| Compound | Space group | Case | Method | Remark | Hole mass (harmonic mean over directions) [m_e] |
|---|---|---|---|---|---|
| Tl2Y2S3O | Pm | +2% biaxial strain in the (001) plane | r2SCAN+rVV10 | - | 0.441 |
| Sn3S5Se | P3m1 | - | PBE+D3 | - | 0.650 |
| InGaSSe | - | 2D sheet, +1% in-plane biaxial strain | MS2 | - | 0.314 |
| ScInAl2O6 | R3 | +1% (10-10) biaxial strain | PBEsol | doubtful | 2.101 |